Computed values

Sn₃RhRu₂Sc₃ (P6̄2m, #189) by DFT (r2SCAN) => electric field gradient V_zz at Sc 1.68 ×10²¹ V/m², asymmetry parameter of the electric field gradient at Sc 0.10, unsigned quadrupole coupling constant (QCC) of Sc 8.93 MHz, max. NQR freq. (Sc) 1.91 MHz, electric field gradient V_zz at Ru 9.76 ×10²¹ V/m², asymmetry parameter of the electric field gradient at Ru 0.00
Ta5Mo2 (P-1) by DFT (r2SCAN) => electric field gradient V_zz at Mo -1.72 ×10²¹ V/m², asymmetry parameter of the electric field gradient at Mo 0.36, unsigned quadrupole coupling constant (QCC) of Mo 0.914 MHz, max. NQR freq. (Mo) 0.267 MHz
Sn₂InCoTe (P4/mmm, #123) by r2SCAN+rVV10 => electric field gradient V_zz at Co -4.25 ×10²¹ V/m², asymmetry parameter of the electric field gradient at Co 0.00, unsigned quadrupole coupling constant (QCC) of Co 43.1 MHz, max. NQR freq. (Co) 9.25 MHz, electric field gradient V_zz at In -37.1 ×10²¹ V/m², asymmetry parameter of the electric field gradient at In 0.00
C15 Os₂Ce by DFT (r2SCAN) => electric field gradient V_zz at Ce 0.00 ×10²¹ V/m²
C5H10ClN3 (P21/c) by r2SCAN+rVV10 => electric field gradient V_zz at Cl -1.18 ×10²¹ V/m², asymmetry parameter of the electric field gradient at Cl 0.41, unsigned quadrupole coupling constant (QCC) of Cl 2.33 MHz, max. NQR freq. (Cl) 1.20 MHz
CdYNaF₆ (P3, #143) by DFT (r2SCAN) => electric field gradient V_zz at Cd -0.45 ×10²¹ V/m², asymmetry parameter of the electric field gradient at Cd 0.00
Zn₄Ni₂Sc₃ (C2/m, #12) by DFT (r2SCAN) => electric field gradient V_zz at Ni 4.93 ×10²¹ V/m², asymmetry parameter of the electric field gradient at Ni 0.33, unsigned quadrupole coupling constant (QCC) of Ni 19.3 MHz, max. NQR freq. (Ni) 9.82 MHz
GaFeSr₂O₅ (Cmc2₁, #36) by r2SCAN+U => electric field gradient V_zz at Fe 4.88 ×10²¹ V/m², asymmetry parameter of the electric field gradient at Fe 0.22, electric field gradient V_zz at Ga 6.17 ×10²¹ V/m², asymmetry parameter of the electric field gradient at Ga 0.41, unsigned quadrupole coupling constant (QCC) of Ga 25.5 MHz, max. NQR freq. (Ga) 13.1 MHz
C₆H₈Cl₂N₄S₂ (P2₁/c, #14) by r2SCAN+rVV10 => electric field gradient V_zz at S 19.3 ×10²¹ V/m², asymmetry parameter of the electric field gradient at S 0.78, unsigned quadrupole coupling constant (QCC) of S 32.4 MHz, max. NQR freq. (S) 17.7 MHz, electric field gradient V_zz at Cl 2.21 ×10²¹ V/m², asymmetry parameter of the electric field gradient at Cl 0.48
ZnRh₅Sc₂Si₂ (P4/mbm, #127) by DFT (r2SCAN) => electric field gradient V_zz at Sc -2.43 ×10²¹ V/m², asymmetry parameter of the electric field gradient at Sc 0.15, unsigned quadrupole coupling constant (QCC) of Sc 12.9 MHz, max. NQR freq. (Sc) 2.77 MHz, electric field gradient V_zz at Zn 0.74 ×10²¹ V/m², asymmetry parameter of the electric field gradient at Zn 0.00
ZnPdTi (P3̄m1, #164) by DFT (r2SCAN) => electric field gradient V_zz at Ti 1.40 ×10²¹ V/m², asymmetry parameter of the electric field gradient at Ti 0.00, unsigned quadrupole coupling constant (QCC) of Ti 8.38 MHz, max. NQR freq. (Ti) 1.80 MHz, electric field gradient V_zz at Pd 1.32 ×10²¹ V/m², asymmetry parameter of the electric field gradient at Pd 0.00
Ti6NbZn5 (Cmmm) by DFT (r2SCAN) => electric field gradient V_zz at Nb 0.84 ×10²¹ V/m², asymmetry parameter of the electric field gradient at Nb 0.99, unsigned quadrupole coupling constant (QCC) of Nb 6.53 MHz, max. NQR freq. (Nb) 0.998 MHz
Ga₂AgTe₃I (Cm, #8) by r2SCAN+rVV10 => electric field gradient V_zz at Ag -5.21 ×10²¹ V/m², asymmetry parameter of the electric field gradient at Ag 0.20, electric field gradient V_zz at I 52.7 ×10²¹ V/m², asymmetry parameter of the electric field gradient at I 0.63, unsigned quadrupole coupling constant (QCC) of I 876 MHz, max. NQR freq. (I) 246 MHz
IrNi₂Ba (R3m, #160) by DFT (r2SCAN) => electric field gradient V_zz at Ba -17.9 ×10²¹ V/m², asymmetry parameter of the electric field gradient at Ba 0.00, unsigned quadrupole coupling constant (QCC) of Ba 102 MHz, max. NQR freq. (Ba) 51.2 MHz
Sc₂NiB₄O₁₀ (P2₁/c, #14) by r2SCAN+U => electric field gradient V_zz at Ni -6.92 ×10²¹ V/m², asymmetry parameter of the electric field gradient at Ni 0.80, unsigned quadrupole coupling constant (QCC) of Ni 27.1 MHz, max. NQR freq. (Ni) 14.9 MHz, electric field gradient V_zz at Sc 3.47 ×10²¹ V/m², asymmetry parameter of the electric field gradient at Sc 0.54
UPd₂Tl₂S₄ (C2/m, #12) by DFT (r2SCAN) => electric field gradient V_zz at Tl -16.6 ×10²¹ V/m², asymmetry parameter of the electric field gradient at Tl 0.12
LaPtSi (P-6m2) by DFT (r2SCAN) => electric field gradient V_zz at La -11.8 ×10²¹ V/m², asymmetry parameter of the electric field gradient at La 0.00, unsigned quadrupole coupling constant (QCC) of La 59.0 MHz, max. NQR freq. (La) 12.6 MHz, electric field gradient V_zz at Si 0.50 ×10²¹ V/m², asymmetry parameter of the electric field gradient at Si 0.00
Sn₂Co₃CuS₈ (Imm2, #44) by DFT (r2SCAN) => electric field gradient V_zz at Cu 1.74 ×10²¹ V/m², asymmetry parameter of the electric field gradient at Cu 0.39, unsigned quadrupole coupling constant (QCC) of Cu 9.23 MHz, max. NQR freq. (Cu) 4.73 MHz, electric field gradient V_zz at Sn -3.86 ×10²¹ V/m², asymmetry parameter of the electric field gradient at Sn 0.47
Fe6AlSi (P4/mmm) by DFT (r2SCAN) => electric field gradient V_zz at Al -0.52 ×10²¹ V/m², asymmetry parameter of the electric field gradient at Al 0.00, unsigned quadrupole coupling constant (QCC) of Al 1.85 MHz, max. NQR freq. (Al) 0.556 MHz, electric field gradient V_zz at Si -0.11 ×10²¹ V/m², asymmetry parameter of the electric field gradient at Si 0.00
Zn₃Mn₄Sc₂C₃ (C2/c, #15) by DFT (r2SCAN) => electric field gradient V_zz at Sc -1.12 ×10²¹ V/m², asymmetry parameter of the electric field gradient at Sc 0.51, unsigned quadrupole coupling constant (QCC) of Sc 5.97 MHz, max. NQR freq. (Sc) 1.24 MHz
Sc2MgPt4Zn (R-3m) by DFT (r2SCAN) => electric field gradient V_zz at Sc 0.14 ×10²¹ V/m², asymmetry parameter of the electric field gradient at Sc 0.00, unsigned quadrupole coupling constant (QCC) of Sc 0.724 MHz, max. NQR freq. (Sc) 0.155 MHz, electric field gradient V_zz at Mg 0.00 ×10²¹ V/m², electric field gradient V_zz at Zn -0.24 ×10²¹ V/m²
Bi₂KCs₂Br₉ (P3̄m1, #164) by r2SCAN+rVV10 => electric field gradient V_zz at Cs 1.10 ×10²¹ V/m², asymmetry parameter of the electric field gradient at Cs 0.00, unsigned quadrupole coupling constant (QCC) of Cs 0.092 MHz, max. NQR freq. (Cs) 0.020 MHz, electric field gradient V_zz at K -0.085 ×10²¹ V/m², asymmetry parameter of the electric field gradient at K 0.00
Ta2GaB (P63/mmc) by DFT (r2SCAN) => electric field gradient V_zz at Ta 9.56 ×10²¹ V/m², asymmetry parameter of the electric field gradient at Ta 0.00, unsigned quadrupole coupling constant (QCC) of Ta 733 MHz, max. NQR freq. (Ta) 157 MHz, electric field gradient V_zz at Ga -13.5 ×10²¹ V/m², asymmetry parameter of the electric field gradient at Ga 0.00
U₃BiO₄ (P4/mmm, #123) by r2SCAN+U => electric field gradient V_zz at Bi 42.7 ×10²¹ V/m², asymmetry parameter of the electric field gradient at Bi 0.80, unsigned quadrupole coupling constant (QCC) of Bi 436 MHz, max. NQR freq. (Bi) 68.7 MHz, electric field gradient V_zz at O 0.92 ×10²¹ V/m², asymmetry parameter of the electric field gradient at O 0.45